Simulation summary

transition-state theory on rev-vdW-DF2//r²SCAN+rVV10 (no better than guessing on published processes) predicts that the initial uptake of bis(ethylcyclopentadienyl)ruthenium after the inhibitor (dimethylamino)trimethylsilane (100 Pa; a full layer wherever it stays) on clean (0001) surface of ruthenium versus AlN(0001) with 3/4 ML of NH$_2$ and 1/4 ML of NH$_3$ bound atop the surface Al atoms (precursor pressure at the surface 10 Pa) (remark: this method missed its lab check on sticking probabilities; first steps on ideal surfaces, not a film's selectivity; this approach missed its lab check on selectivity; uptake on AlN may be too low; uptake on Ru(0001) is rough) has a log10 of the uptake rate on Ru(0001) over that on AlN (150 °C) of 30.1, a log10 of the uptake rate on Ru(0001) over that on AlN (250 °C) of 24.1 and a log10 of the uptake rate on Ru(0001) over that on AlN (350 °C) of 19.9.